DFT (r2SCAN) gives C₃Ti₂Zr₂ (C2/m) a formation energy of -0.98 eV/atom.

PET-OMat-S (machine-learned potential) predicts that Fe4Pt5 (I4/mmm) has a formation energy of -0.18 eV/atom.

PET-OMAD-S (machine-learned potential) predicts that Mo₃S₆TaTe₂ (Cm) (remark: doubtful: it includes the strain energy of another functional's geometry) has a formation energy of -0.83 eV/atom.

DFT (PBEsol) gives Cd₂Hg₂SSe₃ (P3m1) a formation energy of -0.38 eV/atom.

r²SCAN+D3(BJ)-ATM gives Ba7Sr4Ca (P-3m1) (remark: doubtful: it includes the strain energy of another functional's geometry) a formation energy of 0.02 eV/atom.

DFT (PBEsol) gives Pt₄V (I4/m) a formation energy of -0.38 eV/atom.

r²SCAN+D3(BJ) gives wolframite-type GaO₄Ta a formation energy of -2.71 eV/atom.

hybrid DFT (HSE06) predicts that AsBBaIr₂ (I4mm) (remark: doubtful: it includes the strain energy of another functional's geometry) has a formation energy of -0.70 eV/atom.

PET-OMat-S (machine-learned potential) predicts that AgCrSe₄Sn (Imma) has a formation energy of -0.40 eV/atom.

SCAN+rVV10 predicts that Mg₂Se₄SnZn (I4̄2m) has a formation energy of -0.88 eV/atom.

BEEF-vdW predicts that CuMnPt₁₂Ta₂ (I4/mmm) (remark: doubtful: it includes the strain energy of another functional's geometry) has a formation energy of -0.49 eV/atom.

DFT (PBEsol) gives Al₄CuPdY₂ (Amm2) a formation energy of -0.66 eV/atom.

MACE-MPA-0 (machine-learned potential) gives Al₂NiPd₃Zr₂ (P3m1) a formation energy of -0.77 eV/atom.

SOGGA11 gives Co₂CuIn₆Ni₆ (R3̄) (remark: doubtful: it includes the strain energy of another functional's geometry) a formation energy of 0.01 eV/atom.

rVV10 predicts that S₃SeSnZr (Cm) has a formation energy of -0.97 eV/atom.

DFT (PBEsol) predicts that Al₃GaPt₂Si₂Sr₂ (C2) has a formation energy of -0.75 eV/atom.

DFT (PBEsol) predicts that Si₂Ta₂V (P4/mbm) has a formation energy of -0.59 eV/atom.

PET-OMat-S (machine-learned potential) gives Ca₂GeS₄ (Fddd) a formation energy of -1.36 eV/atom.

DFT (PBEsol) predicts that Au2Cu3 (I4/mmm) has a formation energy of -0.04 eV/atom.

vdW-DF3-opt1 gives C₃Sc₂W₂ (C2/m) (remark: doubtful: it includes the strain energy of another functional's geometry) a formation energy of -0.53 eV/atom.

DFT (PBEsol) predicts that GeIn₄S₂SiTe₄ (Amm2) has a formation energy of -0.19 eV/atom.

SCAN+rVV10 predicts that Nb₂S₃ (C2/m) (remark: doubtful: it includes the strain energy of another functional's geometry) has a formation energy of -1.30 eV/atom.

BEEF-vdW predicts that In₆MgNiSr₂ (P3̄m1) (remark: doubtful: it includes the strain energy of another functional's geometry) has a formation energy of -0.24 eV/atom.

OFR2 predicts that Sc2Hf2N3 (C2/m) (remark: doubtful: it includes the strain energy of another functional's geometry) has a formation energy of -1.85 eV/atom.

PET-OMat-S (machine-learned potential) predicts that Co₃NiS₈ (C2/m) (remark: doubtful: it includes the strain energy of another functional's geometry) has a formation energy of -0.29 eV/atom.

r²SCAN+SOC predicts that GeSn (P6₃/mmc) (remark: doubtful: it includes the strain energy of another functional's geometry) has a formation energy of 0.04 eV/atom.

hybrid DFT (HSE06) gives Pb₂SeTe (P4/nmm) a formation energy of -0.52 eV/atom.

mBEEF gives Cl₂Mg₂Te (R3̄m) (remark: doubtful: it includes the strain energy of another functional's geometry) a formation energy of -1.54 eV/atom.

BEEF-vdW gives O₂Ti (P6₃/mmc) (remark: doubtful: it includes the strain energy of another functional's geometry) a formation energy of -3.05 eV/atom. Experimentally, O2Ti (phase not stated) has a formation enthalpy of -224.6 kcal/mol, or -3.247 eV/atom.

MACE-MPA-0+D3(BJ) (machine-learned potential) gives Al₃As₂P (Imm2) a formation energy of -0.48 eV/atom.

r²SCAN+rVV10 predicts that BiLu₂O₈V (I4̄) (remark: doubtful: it includes the strain energy of another functional's geometry) has a formation energy of -2.77 eV/atom.

r²SCAN+SOC predicts that MgPd₅PtSc (I2₁2₁2₁) (remark: doubtful: it includes the strain energy of another functional's geometry) has a formation energy of -0.70 eV/atom.